cubic Y2O3 (space group Ia-3), Ge on Y's site next to interstitial H, charge +2, C1 symmetry, further mode above the host's phonon bands: the 2nd highest of 3, largest on an O with 1 Ge, 3 Y and 4 O as neighbours by r²SCAN -> harmonic wavenumber 653 cm⁻¹
aminated monoclinic HfO2(001), with 3.8 bridging NH2 and 3.8 bridging OH per nm², band of the bend of OH bonded to two Hf (the higher in wavenumber of 2 such; one mode per cell) at the reacting site after the step N-H* + SiMe3(NMe2) → N-SiMe3* + HNMe2, 1.1 nm² cell by rev-vdW-DF2 (remark: such values missed their lab check in r2SCAN+rVV10; the product may have lower forms) -> harmonic wavenumber 1212 cm⁻¹
bare Ru(0001), gain peak (mostly the symmetric C-H stretch of CH2 bonded to N and Ru) in the infrared difference spectrum (after less before, reacting groups only, field normal to the surface, 20 cm-1 line width) of the step NMe2* → MeN=CH2* + H* (earlier: NMe2 is adsorbed alone), 1.0 nm² cell by r2SCAN+rVV10 (remark: such values missed their lab check in r2SCAN+rVV10; the product may have lower forms) -> harmonic wavenumber 2935 cm⁻¹
β-Si3N4(0001) with 6.0 NH2 and 6.0 NH per nm², band of the rock of CH3 bonded to N (mixed with the antisymmetric N-C stretch of CH3 bonded to N; the 4th highest in wavenumber of 4 such; one mode per cell) at the reacting site after the step N-H* + SiMe2(NMe2)2 → N-SiMe2(NMe2)* + HNMe2, 1.5 nm² cell by rev-vdW-DF2 (remark: such values missed their lab check in r2SCAN+rVV10; the product may have lower forms) -> harmonic wavenumber 1047 cm⁻¹